DFT results

## Si substituting for Co at the coincidence interface of B20 CoSi(001) with two sheets of graphene, substituting on the most compressed Co site, one antisite atom per 0.77 nm², matched at 4:15 surface cells, rotated by 15°, graphene strained by 0.8% and -3%
r2SCAN+rVV10 results
remark: not checked against measurements; an idealized interface, with no sites tried inside the graphene; r2SCAN probably overstates its magnetism; may not be fully relaxed; the host has moments that may be an artifact; the interface was relaxed in a higher electronic state; the antisite atom relaxes over 1 Å off that site
E_seg relative to a substitutional site in bulk CoSi (negative if bound): -1.53 eV

## aqueous-phase Al(OH)2(H2O)-OAl(OH)2(H2O), starting structure, before any attack on the bond at the dash
ωB97M-V/SMD//B3LYP-D4 results
Wiberg bond index (WBI) for the Al-O bond to the departing group: 0.41
IAO-derived charge of the aluminum center: 1.58 e
IAO charge q(O) of the leaving atom: -0.90 e
E_HOMO: -10.886 eV
LUMO level (possibly a diffuse orbital): 0.419 eV

## sphalerite zinc monoselenide, nearest-neighbor V(Se)–Li(Zn) pair, charge +1, atom: Zn with 3 Se at 2.37 to 2.38 Å, 3.1 Å from the defect
HSE06 ΔSCF on r2SCAN geometries results
remark: such values missed their lab check, which had only other elements
Zn 2p core-electron binding energy shift (ΔCEBE) relative to the pristine lattice: 0.98 eV

## clean InAs(001)-β2(2×4), reaction Sb(CH3)3(g) → Sb(CH3)2* + CH3* (dissociative adsorption) at the two atoms of one dimer (bare As and bare As), at a top dimer, A_cell = 2.96 nm²
rev-vdW-DF2//r2SCAN+rVV10 results
remark: r2SCAN+rVV10 missed its lab check on barriers; a higher saddle may lie on the way; the saddle covers only part of the step
apparent activation energy (TS relative to the separated reactants): 1.39 eV